Q: What does DFT-PBE give for Ga1 In2 Sb3(100) (space group I-4m2, tetragonal) (6.9 Å thick layer)?
A: The mean distance to the nearest neighbour is 2.791 Å, the distance between the film's outermost nuclei is 5.254 Å and the shortest distance between two atoms is 2.695 Å.